| crystal | space group | system | theory | remark | result |
|---|---|---|---|---|---|
| m-ZrO₂ | - | Mg–C defect pair (Mg_Zr–C_O), charge 0, spin 1, on the O site with 3 Zr at a mean 2.09 Å, about C1 symmetry, nucleus: Zr with 6 O at 2.04 to 2.32 Å and 1 C at 2.52 Å, 2.52 Å from the atom with the most spin | r2SCAN on HSE06 geometries | the sign means little, as η is near 1 | quadrupole coupling eQVzz/h of ⁹¹Zr -45.3 MHz |
| ordered Hf₀.₅Zr₀.₅O₂ | Pc | H–La defect pair (Hᵢ–La_Hf), polar orthorhombic phase, Hf and Zr in alternate (001) planes, charge -1, spin 1/2, about C1 symmetry, nucleus: Zr with 7 O at 2.03 to 2.30 Å, 3.53 Å from the atom with the most spin | DD-PBE0 on HSE06 geometries | not checked against measurements; this charge is never the stable one; the sign means little, as η is near 1 | quadrupole coupling eQVzz/h of ⁹¹Zr 21.8 MHz |
| ZrSiO₄ | I4₁/amd | H–La defect pair (Hᵢ–La_Zr), charge +2, spin 1, about C1 symmetry, nucleus: Zr with 8 O at 2.05 to 2.31 Å, 8.31 Å from the atom with the most spin | HSE06 | the defect's images may have set the spin's place | quadrupole coupling eQVzz/h of ⁹¹Zr -27.1 MHz; field-gradient asymmetry η 0.88; net spin on the atom (in its Voronoi cell) -0.014 electrons; net s spin on the atom (in its PAW sphere) -0.002 electrons; net p spin on the atom (in its PAW sphere) -0.001 electrons; net d spin on the atom (in its PAW sphere) -0.010 electrons |
| baddeleyite-type HfO₂ | - | Zr–Si defect pair (Zr_Hf–Si_Hf), charge +1, spin 1/2, about C1 symmetry, nucleus: Zr with 7 O at 2.01 to 2.52 Å, part of the defect, 4.1 Å from the atom with the most spin | r2SCAN on HSE06 geometries | - | quadrupole coupling eQVzz/h of ⁹¹Zr -63.9 MHz; net spin on the atom (in its Voronoi cell) 0.000 electrons |